Calculated properties

Calculations on monoclinic Co₃Er₂Si₅ (C2/c) with DFT-r2SCAN (remark: 4f moments left out; the magnetic order is undecided) yield a magnetization M of 0.07 μB/atom. With DFT-HSE06, we obtain for orthorhombic CsInSe₃Zn (Cmcm) a theoretical direct band gap of 1.95 eV and a theoretical band gap with SOC of 1.88 eV. With DFT-r2SCAN, we obtain for orthorhombic Cu₄Ga₄Ti₃ (Immm) an average surface energy of the equilibrium crystal shape of 1.66 J/m2, a relative area of the most exposed facet family in the Wulff construction of 36 %, a Wulff shape flatness of 1.19, an elongation of the equilibrium morphology of 1.01, a particle sphericity from the Wulff construction of 0.95 and a formation energy of a 5 nm nanoparticle of -0.098 eV per atom. Calculations on trigonal InSe₃Si (P3̄1m) with QSGW with the vertex yield a bandgap E_g (QSGW + vertex) of 1.93 eV and a vertex-corrected QSGW direct band gap of 2.54 eV. With HSE06 with spin-orbit coupling where it matters, over all directions, we obtain for tetragonal BeN₄Si₂Zn (I4̄) an effective mass of electrons of 0.42 m_e. With DFT-HSE06, we obtain for CaInCrS4 (Imma) a theoretical bandgap energy of 2.58 eV. Calculations on Y4Co4Ga (C2/m) (temperature: 1600) with PET-OMat, by classical dynamics at 300 K yield a linear thermal expansion coefficient at 300 K from molecular dynamics with a universal interatomic potential of 11.3 ppm/°C. Calculations on triclinic GeO₅SnSr (P1̄) with DFT-r2SCAN yield an E_f of -2.29 eV per atom. Calculations on the (102) surface of V2O(PO4) (I41/amd) with DFT-r2SCAN yield an E_surf of 1.24 J/m2. With DFT-r2SCAN, we obtain for monoclinic Cd₁₁CuHg₁₂O₂₄ (C2/m) a crystallographic density D_x of 9.14 g/cc, an energy above the convex hull of competing phases of 12 meV atom⁻¹ and a cohesive energy per atom of 2.68 eV per atom. With DFT-r2SCAN, we obtain for Ca2Pt2Pb (C2/c) a shear modulus of 27 GPa and an E of 73 GPa. Calculations on tetragonal AsSbU (P4/nmm) with r²SCAN+rVV10 yield a largest atomic magnetic moment of 2.08 μ_B, a saturation magnetic polarisation J_s of 0.00 T, a magnitude of the spin polarization at the Fermi level of 0.00 % and a magnetic energy difference ΔE = E_other − E_FM (lowest-energy other order) of -21 meV per magnetic atom. With r²SCAN+rVV10, we obtain for Sb4Te2SeS3 (Pmc21) an average volume per atom of 27.6 Å³/atom. With DFT-r2SCAN, we obtain for orthorhombic AlCu₂La₂ (Immm) an E_f of -0.29 eV per atom. With DFT-r2SCAN, we obtain for cubic BaIn (Pm3̄m) (nonmagnetic calculation) a theoretical bandgap energy of 0.00 eV. With RPA on RPBE's orbitals, for r²SCAN's lowest face, we obtain for tetragonal CGa₂Ru₂Sr (P4/mmm) an E_surf (RPA) of 1.36 J/m2. Calculations on monoclinic Al₄₅V₇ (C2/m) with DFT-r2SCAN yield a shear modulus of 72 GPa and an E of 176 GPa. With DFT-r2SCAN, we obtain for Sc7V9O24 (P1) an E_f of -3.15 eV per atom. Calculations on Va(Se) (q = 0) in monoclinic BiScSe₃ (P2₁/m) (Se-rich regime) with r²SCAN+rVV10 yield a formation energy of 1.49 eV. Calculations on the (001) orthorhombic AgPt₅Sc₆ surface (Immm) with DFT-r2SCAN yield a work function φ of 3.57 eV. Calculations on triclinic Ag₁₆B₈Ga₇S₃₂Sb (P1) (nonmagnetic calculation) with r²SCANh yield a theoretical bandgap energy of 2.29 eV. With DFT-HSE06, we obtain for Ca2ZnWO6 (P21/c) a theoretical direct band gap of 4.70 eV. With HSEsol, we obtain for triclinic Ba₁₅NaSn₈Te₂₄ (P1) a magnetization M of 0.00 μB/atom. With r²SCAN+rVV10, we obtain for orthorhombic B₃₁GeN₃₂ (Imm2) an E_f of -1.29 eV per atom.